DFT results

Q: What does DFT (r2SCAN) give for an O atom (bonded to 4 In; 3.53 Å from the defect) at interstitial H (charge -1; as H on metal; nearest metals In at 1.8 Å, In at 2.2 Å, In at 2.8 Å, In at 3.4 Å and In at 3.5 Å) in amorphous In<sub>2</sub>O<sub>3</sub> (remark: not checked against measurements; a learned potential made the glass; usually not the lowest form at this charge; without the cell's charged background, about 0.2 eV higher per unit of positive charge; with the core hole its sign may differ)?
A: The initial-state O 1s binding-energy shift (relative to its element's mean in the defect-free film) is 0.21 eV and the initial-state O 1s binding-energy shift (relative to the same atom without the defect) is -0.03 eV.

Task: estimate the r2SCAN on r2SCAN+rVV10 geometries result for an F atom (bonded to Hf of the surface; accepting an H bond from O) of reacted F2 (split into 2 × F (on Hf)) on non-crystalline HfO<sub>2</sub> carrying 6.7 OH per nm² of surface (at a coverage of 0.84/nm²) (remark: one small patch, and a learned potential made the glass; other products may be lower).
Answer: Bader charge of F (ground state) -0.74 e, Bader charge of F (with the core hole, counting its charge) 0.02 e and adsorbate's gain of Bader electrons with the core hole (which overstates the charge transfer) 0.26

Task: estimate the r2SCAN+rVV10 result for a cluster of 6 tungsten atoms on the (101) face of α-cristobalite SiO<sub>2</sub> bearing 4.9 NH<sub>2</sub> groups per square nanometer (lowest-energy geometry found, no chemical reaction with the support) (remark: this method missed its lab check; may include a change of the surface itself; rests on an intact structure that is metastable against reacting with the surface; the program warned about an electronic state; the surface is metastable, as it has a lower form).
Answer: binding energy per atom against isolated adatoms (positive if bound) 3.87 eV, energy to detach one atom as an isolated adatom 5.12 eV, energy per atom relative to the bulk metal 3.55 eV, binding energy per atom against free atoms (positive if bound) 4.81 eV, energy to split into adsorbed clusters of 4 and 2 atoms 6.35 eV and energy to split into adsorbed clusters of 3 and 3 atoms 7.40 eV

Q: What does r2SCAN-D4//ωB97X-D3(BJ) give for the gas-phase dissociative ionization e⁻ + ZnMe(iBu) → Zn(iBu) + CH3⁺ + 2 e⁻ (remark: not checked against measurements)?
A: The thermochemical threshold energy at 0 K is 13.03 eV.

Task: estimate the DFT (r2SCAN) result for a vacancy of O next to a vacancy of O in alpha-Al2O3 (R-3c) (charge -2) (remark: such values missed their lab check, which had only other elements).
Answer: initial-state Al 2p binding-energy shift from the perfect crystal (mean over 2 atoms 1.2 Å from the defect's centre) -2.40 eV, initial-state Al 2p binding-energy shift from the perfect crystal (mean over 2 atoms 2.7 Å from the defect's centre) -0.92 eV and initial-state Al 2p binding-energy shift from the perfect crystal (mean over 2 atoms 3.1 Å from the defect's centre) -1.54 eV

Q: What does DFT (r2SCAN) give for the H-Ga pair (H<sub>i</sub>–Ga<sub>Si</sub>) in zinc-blende Si<sub>0.5</sub>Ge<sub>0.5</sub> (an ordered alloy, charge 0, Cs symmetry, atom: the defect's H, with 1 Ge and 1 Ga as neighbours)?
A: The bond angle Ge-H-Ga is 167 degrees.

Task: estimate the DFT (r2SCAN) result for an O atom (bonded to 1 In, 1 Ga and 1 Zn; 3.42 Å from the defect) at interstitial H (charge -1; as H on metal; nearest metals Zn at 1.7 Å, In at 1.9 Å, In at 3.4 Å, Zn at 3.5 Å and Ga at 3.5 Å) in a-InGaZnO<sub>4</sub> at a low density of 4.75 g/cm³ (remark: not checked against measurements; a learned potential made the glass; usually not the lowest form at this charge; includes a lasting rearrangement of the glass; without the cell's charged background, about 0.2 eV higher per unit of positive charge; with the core hole its sign may differ).
Answer: initial-state O 1s binding-energy shift (relative to its element's mean in the defect-free film) -0.23 eV and initial-state O 1s binding-energy shift (relative to the same atom without the defect) -0.13 eV

Task: estimate the HSE06-D3(BJ)//r2SCAN+rVV10 result for the etch step (*Si)3SiBr + HF(g) → (*Si)2SiBrF + *SiH (HF breaking the Si-Si back bond) on Si(111) surface with each topmost Si atom bonded to one H atom (simulation cell of 1.15 nm²) (remark: its k-points omit Γ, so the gap may be too wide).
Answer: calculated gap of the thin slab with its surface states (before the step) 1.85 eV, highest occupied level of the slab (before the step, relative to vacuum) -5.50 eV and lowest unoccupied level of the slab (before the step, relative to vacuum) -3.65 eV

Q: What does DFT (r2SCAN) give for interstitial B at the coincidence interface of Al3Sc(111) with N-terminated TiN(111) (most stable site, one solute atom per 0.87 nm², matched at 1:4 surface cells, rotated by 0°, TiN strained by -3.4% and -3.4%) (remark: an idealized interface, with no sites tried inside the TiN)?
A: The shortest B-Al distance from the solute is 2.08 Å, the shortest B-Sc distance from the solute is 2.19 Å, the shortest B-N distance from the solute is 2.62 Å, the Bader charge of the B solute is -3.39 e and the Voronoi volume of the B solute is 9.6 Å³.

Q: What does rev-vdW-DF2//r2SCAN+rVV10 give for bis(dimethylamino)dimethylsilane adsorbed on β-Si<sub>3</sub>N<sub>4</sub>(0001) surface terminated with 6.0 OH nm⁻² and 6.0 NH nm⁻² (A = 1.50 nm² per cell) (remark: not checked against measurements; the slab has a lower form)?
A: The molecular adsorption energy (negative if bound) is -0.92 eV.

Q: What does HSE06+rVV10 on r2SCAN+rVV10 geometries give for individual Zr atom on a free-standing 1H-MoS<sub>2</sub> monolayer in which O occupies one S site of the upper S plane (remark: the same calculation in r2SCAN+rVV10 missed its lab check; a lower state that displaces an atom of the sheet isn't counted)?
A: The binding energy (at its deepest site, against the free atom, positive if bound) is 4.57 eV and the energy relative to an adatom on the pristine sheet (at its deepest site) is -1.44 eV.

Q: What does rev-vdW-DF2 give for the reaction cyclo[CH(CH3)CH2CH2CH2CH2CH2]* → cyclo[C(CH3)CH2CH2CH2CH2CH2]* + H* on Mo(110)?
A: The C-H distance in the transition state (breaking bond) is 1.60 Å, the magnitude of the transition state's imaginary frequency (rigid slab) is 893 cm-1, the net Bader charge on the adsorbate in the transition state is -0.44 e and the zero-point correction to the forward barrier is -0.18 eV.

Task: estimate the harmonic transition-state theory on r2SCAN+rVV10//rev-vdW-DF2 result for the reaction SiF3I* → SiF3* + I* on Si-terminated hexagonal MoSi2(10-11) (remark: the same calculation in rev-vdW-DF2 missed its lab check on barriers).
Answer: log10 of the forward rate constant in s⁻¹ (200 °C) 7.8, log10 of the forward rate constant in s⁻¹ (300 °C) 8.5, log10 of the forward rate constant in s⁻¹ (400 °C) 9.1 and log10 of the reaction probability per collision from the gas (300 °C) -4.7

Q: What does harmonic transition-state theory on optB88-vdW//rev-vdW-DF2 give for decomposition of surface-bound Ru(cyclo-CCHCHCHCH) to adsorbed Ru and adsorbed cyclo-CCHCHCHCH on ruthenium (10-15) (remark: the same calculation in rev-vdW-DF2 missed its lab check on barriers)?
A: The log10 of the forward rate constant in s⁻¹ (200 °C) is 3.5, the log10 of the forward rate constant in s⁻¹ (300 °C) is 5.1, the log10 of the forward rate constant in s⁻¹ (400 °C) is 6.3 and the log10 of the backward rate constant in s⁻¹ (300 °C, per site at unit coverages) is 4.9.

Q: What does PW6B95-D3(BJ)//ωB97X-D3(BJ) give for the reactant complex of the gas-phase reaction C6H5NH2 + Si(OH)3(Si(OH)3) → SiH(OH)3 + Si(OH)3(NHC6H5) (singlet; second reactant: a molecular model of an oxygen vacancy, which is an Si-Si bond; surface modeled: silica) (remark: not checked against measurements)?
A: The enthalpy at 298 K relative to the separated reactants is -43.8 kJ/mol.

Q: What does r2SCAN+rVV10//rev-vdW-DF2 give for an adlayer of atomic O on Mo/N-terminated β-Mo2N(001) (1.08 nm² cell) (remark: not checked against measurements; the surface itself rearranges; at best metastable in rev-vdW-DF2; the program warned about an electronic state; may be far too high, as forms that rebuild the surface were set aside)?
A: The mean formation energy per adsorbate (17.6 per nm², against O2(g)) is -2.74 eV.

Q: What does HSE06 on r2SCAN+rVV10 geometries give for wurtzite GaN doped with 50% Sc on the cation sites ((0001) film, ε<sub>xx</sub> = ε<sub>yy</sub> = +2%, single SQS cell (Ga<sub>24</sub>Sc<sub>24</sub>N<sub>48</sub>), lowest unconstrained switching pathway found, 48 f.u. switched)?
A: The calculated band gap (at the transition state) is 3.07 eV.

Q: What does transition-state theory on optB88-vdW//r2SCAN+rVV10 give for the reaction [C5H7O2]* + Hf(OtBu)4 → OtBu* + [C5H7O2]Hf(OtBu)3* (Hf(OtBu)4 = tetrakis(tert-butoxo)hafnium) at a full inhibitor layer of acetylacetone (enol) (bound by Hacac → C5H7O2* + ½ H2; 2.7 per nm²) on bare Cu(111) (1.48 nm² cell, gas at 10 Pa) (remark: not checked against measurements; from a constrained structure, not a true saddle; with estimated vibrations)?
A: The log10 of the rate constant of the reaction from the adsorbed state in s⁻¹ (250 °C) is 1.3.

Q: What does r2SCAN with HSE06 band edges give for the Li interstitial (Li<sub>i</sub>) in beta-Ga<sub>2</sub>O<sub>3</sub> (C2/m, monoclinic) (remark: a lower state may be missing)?
A: The highest stable charge is 1 e and the lowest stable charge is 0.00 e.

Task: estimate the r2SCAN+rVV10 result for SF4 adsorbed on bare CoSi2(111), ending in a Si-Co-Si trilayer (coverage 0.91 per nm², intact) (remark: not checked against measurements; at best metastable, as a reacted form is lower in r2SCAN+rVV10).
Answer: adsorption energy (negative if bound) -0.29 eV

Task: estimate the r2SCAN+rVV10 result for wurtzite GaN co-doped with Mg (16.7% of cation sites) and Hf (16.7% of cation sites) ((0001) film, in-plane biaxial strain -2%, a single quasi-random Ga<sub>32</sub>Mg<sub>8</sub>Hf<sub>8</sub>N<sub>48</sub> configuration).
Answer: density 6.613 g/cm³, effective polar phonon frequency (perpendicular to c) 552 cm-1 and effective polar phonon frequency (along c) 506 cm-1

Q: What does a collision-limit estimate on ωB97M(2)//PBE0-D3(BJ) give for the gas-phase reaction Mg(acac)2(OH2) → Mg(acac)2 + H2O (acac: acetylacetonato) (remark: not checked against measurements)?
A: The log10 of an upper bound on the high-pressure rate constant in s⁻¹ (200 °C) is 11.7, the log10 of an upper bound on the high-pressure rate constant in s⁻¹ (300 °C) is 12.4 and the log10 of an upper bound on the high-pressure rate constant in s⁻¹ (400 °C) is 12.9.

Q: What does DFT (PBEsol) give for Y at the Ti position (Y<sub>Ti</sub>) in rock-salt TiN (remark: not checked against measurements)?
A: The isotropic principal value of the elastic dipole (positive if it expands the crystal) is 17.1 eV.